Computed values

AgAu<sub>4</sub> [I4/mmm, #139], Mg<sub>Ag</sub> defect, 1 in 5 | r²SCAN (remark: doubtful) | substitutional energy -1.20 eV
ZnLaSi [P-6m2, #187], Li<sub>Zn</sub> defect, 1 in 8 | r2SCAN+SOC | substitutional energy 0.70 eV
HfTi3C2N2 [P4/mmm], Mo substituting for Ti (next to 4 C and 2 N), 1 in 12 | GGA-PBEsol | substitutional energy 2.07 eV
B2 IrAl [Pm-3m], Pt substituting for Al, 1 in 16 | r²SCAN | substitutional energy 2.99 eV
Sb<sub>2</sub>AsS<sub>2</sub> [C2/m, #12], Ni<sub>Sb</sub> defect (3-fold site), 1 in 12 | r2SCAN+rVV10 | substitutional energy 1.42 eV
Au<sub>2</sub>YMg<sub>2</sub> [I4/mmm, #139], Ga<sub>Au</sub> defect, 1 in 10 | SevenNet-l3i5 (machine-learned potential) | substitutional energy 0.66 eV
Sn<sub>3</sub>HfO<sub>8</sub> [Cm, #8], Nb<sub>Sn</sub> defect (site 1 of 3), 1 in 9 | PET-OMat-S (machine-learned potential) | substitutional energy -2.27 eV
PdRhFe<sub>2</sub> [P4/mmm, #123], Pt<sub>Pd</sub> defect, 1 in 8 | r²SCAN (remark: doubtful: it includes the strain energy of another functional's geometry) | substitutional energy -0.54 eV
InGa2Al3Sb6 [Cm], Hg substituting for Ga (site 2 of 2), 1 in 6 | PBEsol+D3(BJ) (remark: doubtful: it includes the strain energy of another functional's geometry) | substitutional energy 0.78 eV
Co<sub>8</sub>Si [I4/mmm, #139], Zn<sub>Co</sub> defect (next to 11 Co and 1 Si), 1 in 24 | GAM (remark: doubtful: it includes the strain energy of another functional's geometry) | substitutional energy 0.33 eV
antiperovskite InSc<sub>3</sub>N [Pm-3m, #221], Sr<sub>In</sub> defect, 1 in 8 | r²SCAN | substitutional energy 6.40 eV
Zr<sub>4</sub>Hf<sub>3</sub>CN<sub>6</sub> [P1, #1], O<sub>N</sub> defect (site 1 of 6), 1 in 12 | HSE | substitutional energy -1.05 eV
Ta2Nb3VN6 [P-6m2], Pb substituting for Nb (site 2 of 2), 1 in 12 | GGA-PBEsol | substitutional energy 6.89 eV
InBi<sub>2</sub>S<sub>4</sub>I [C2/m, #12], As<sub>S</sub> defect (next to 1 Bi and 2 In), 1 in 24 | SevenNet-l3i5 (machine-learned potential) | substitutional energy 1.18 eV
CrTiAs [P-62m, #189], P<sub>As</sub> defect (next to 6 Cr and 3 Ti), 1 in 9 | GGA-PBEsol | substitutional energy -1.57 eV
Zn<sub>2</sub>CdMgTe<sub>4</sub> [Amm2, #38], In<sub>Zn</sub> defect, 1 in 8 | LDA (remark: doubtful: it includes the strain energy of another functional's geometry) | substitutional energy 0.97 eV
ordered Hf<sub>2</sub>Se<sub>0.5</sub>S<sub>0.5</sub> [P-6m2, #187], Zr<sub>Hf</sub> defect (3-fold site), 1 in 16 | r2SCAN+SOC | substitutional energy -0.11 eV
LaYAl2 [P4/mmm], Cd substituting for Al, 1 in 16 | r²SCAN | substitutional energy 0.03 eV
reidite (ZrSiO4) [I41/a], Ti substituting for Zr, 1 in 4 | MACE-MPA-0 (machine-learned potential) | substitutional energy 2.29 eV
TiTa<sub>2</sub>Si<sub>3</sub>C<sub>6</sub> [P3m1, #156], B<sub>C</sub> defect (site 5 of 6), 1 in 18 | LDA (remark: doubtful: it includes the strain energy of another functional's geometry) | substitutional energy 1.34 eV
γ-Nb<sub>4</sub>N<sub>3</sub>, Mn<sub>Nb</sub> defect (5-fold site), 1 in 20 | r²SCAN | substitutional energy 1.20 eV
IrGe<sub>4</sub> [P3<sub>1</sub>21, #152], Sb<sub>Ir</sub> defect, 1 in 6 | SevenNet-0 (machine-learned potential) | substitutional energy 2.36 eV
Au<sub>3</sub>LaGe [P1, #1], Sb<sub>Ge</sub> defect, 1 in 7 | BLYP (remark: doubtful: it includes the strain energy of another functional's geometry) | substitutional energy 0.32 eV
AuRuTi<sub>2</sub> [P4/mmm, #123], Ta<sub>Ti</sub> defect, 1 in 16 | GGA-PBEsol | substitutional energy 0.68 eV
AuCuO<sub>2</sub> [I4<sub>1</sub>22, #98], Sn<sub>Au</sub> defect, 1 in 8 | PET-MAD-S 1.6 (machine-learned potential) | substitutional energy -2.33 eV
RhTiAs [P31m, #157], W<sub>Ti</sub> defect, 1 in 9 | GGA-PBEsol | substitutional energy 2.55 eV
HfSn3S7Te [P3m1], In substituting for Hf, 1 in 4 | r2SCAN+D3(BJ) | substitutional energy 4.37 eV
A15 W, Pt<sub>W</sub> defect (12-fold site), 1 in 32 | r2SCAN+SOC | substitutional energy -0.40 eV
Cu<sub>4</sub>Pd [P4<sub>2</sub>/m, #84], Li<sub>Cu</sub> defect (site 2 of 4), 1 in 32 | MS1 (remark: doubtful: it includes the strain energy of another functional's geometry) | substitutional energy -0.53 eV
Ga2AlAs3 [Cc], C substituting for As (site 3 of 3), 1 in 24 | GGA-PBEsol | substitutional energy 2.34 eV
AlCoMn<sub>2</sub> [F-43m, #216], W<sub>Mn</sub> defect (next to 4 Co and 4 Mn), 1 in 16 | PET-OMat-S (machine-learned potential) | substitutional energy -0.09 eV
Al<sub>2</sub>VB<sub>2</sub>O<sub>7</sub> [R32, #155], W<sub>V</sub> defect, 1 in 4 | HSE (remark: doubtful: it includes the strain energy of another functional's geometry) | substitutional energy 6.95 eV